First-principles data

compound	space group	system	method	remark	result
α-Al2O3	R-3c	Ir on Al's site, net spin 1 μB at charge +1 and 0 μB at charge 0	DD-r²SCAN	such barriers missed their lab check, and real ones can be far lower	height of the crossing point above the initial-state minimum in the configuration coordinate diagram, hole capture at q = 0 1.26 eV; nonradiative hole capture barrier in the Marcus approximation, charge state 0 before capture 1.21 eV
initially clean monoclinic ZrO₂(1̄11) with 6.8 × 10¹⁴ O atoms per cm² replaced, each by 2 Cl atoms	-	reaction O(surface) + 2 HCl(g) → 2 Cl(surface) + H2O(g), 1.33 nm² cell	rev-vdW-DF2//r²SCAN+rVV10	not checked against measurements; a rebuilt layer, which a real surface needn't reach	cumulative average reaction energy up to this coverage, starting from zero -0.74 eV; mean ΔE_rxn from 5.3 nm⁻² up to this coverage 0.15 eV
diffusion of the Si self-interstitial along the (111) twin boundary in MnP-type NiSi	-	-	GGA-PBEsol	not checked against measurements; the defect's lowest form includes an antisite, and might come apart	E_seg relative to the same defect in bulk NiSi (negative = bound) -2.04 eV
F-containing amorphous SiO₂ (restructured, HF uptake of 0.7 molecules nm⁻²)	-	1.45 nm² cell	r²SCAN+rVV10	a rebuilt layer, which a real surface needn't reach; one patch of a glass that a learned potential made	avg. Bader partial charge prior to modification, surface O binding 1 added H -1.68 e; average Bader charge on surface O atoms with 1 added H, after surface modification -1.45 e; mean O–Si back-bond length before modification, for back bonds that stay intact, surface O bonded to 1 of the added H 1.621 Å; mean bond distance from surface O carrying 1 added H to its back-bonded Si neighbours, intact bonds, after modification 1.608 Å
gaseous Si(SiMe3)F3	-	name: trifluoro(trimethylsilyl)silane	r²SCAN-D4//ωB97X-D3(BJ)	-	adiabatic IP 9.10 eV
Cu (111), bare	-	H2 adsorbed on a full inhibitor layer of ethanethiol (bound by EtSH → C2H5S* + ½ H2; 6.1 per nm²), 1.48 nm² cell, gas at 10 Pa	transition-state theory on r²SCAN+rVV10	this method missed its lab check on layers' densities and losses	base-10 logarithm of the equilibrium fractional coverage of the intact adsorbate at 250 °C, without reactions -6.4
molecule of H₂ occupying an interstice in an amorphous oxide of In and Zn in the atomic ratio 1:1	-	Fermi level at the conduction band minimum, against H2 gas	r²SCAN	a learned potential made the glass; not checked against measurements	formation energy SD across sites bordering voids (H₂ undissociated, charge state 0) 0.10 eV
Si(001)-(2×1)-H surface with the in-plane lattice strained +3.0% from its unstrained value	-	reaction SiCl2(g) + H* → SiHCl2* (insertion in a surface bond) at a surface Si atom, 2.51 nm² cell	transition-state theory on RPBE//r²SCAN+rVV10	not checked against measurements	log rate (base 10, s⁻¹ per free site) with the gas at 1 Torr as the initial state, at 400 °C -4.3; log rate (base 10, s⁻¹ per free site) with the gas at 1 Torr as the initial state, at 600 °C -2.9; log rate (base 10, s⁻¹ per free site) with the gas at 1 Torr as the initial state, at 800 °C -2.0; log rate (base 10, s⁻¹ per free site) with the gas at 1 Torr as the initial state, at 1000 °C -1.4
gas-phase dissociative ionization e⁻ + As(OEt)2 → As(OEt)⁺ + OEt + 2 e⁻	-	-	PBE0-D3(BJ)//ωB97X-D3(BJ)	not checked against measurements; a structure keeps a stray imaginary mode	minimum energy thermochemically required for the reaction at 0 K 10.73 eV
fcc Ag(111) capped by fcc Rh(111)	-	listed from the bottom up, matched at 13:16 surface cells, strained by up to 1.4%, each crystal's close-packed rows turned from the last one's by 14°	r²SCAN + Landauer transport	this method missed its lab check; an idealized interface; it has moments that may be an artifact	ASR (area-specific resistance) 0.576 fΩ m²; average probability that an electron coming from the lower Ag is reflected 16.2 %; 1 − T̄ for electrons incident from the upper Rh (T̄ = mean transmission probability) 67.5 %; ballistic Landauer conductance per unit area 0.7260 ×10¹⁵ S/m²
Re(0001) with 1.0 F per nm² on its terrace	-	etch step *ReF + *F → ReF2(g) (the Re is an adatom, and takes F from the terrace), 1.05 nm² cell	rev-vdW-DF2//r²SCAN+rVV10	not checked against measurements; a higher saddle may lie on the way	activation energy 0.58 eV; activation energy of the reverse reaction, measured from the adsorbed products 0.71 eV
diamond-cubic Ge	Fd-3m	B on Ge's site next to Sn on Ge's site, at the measured lattice, charge -1, C3v symmetry, local vibrational mode: the highest of 2, 2-fold degenerate	r²SCAN	-	Δω_harm (¹¹B→¹⁰B at defect B) 25.0 1/cm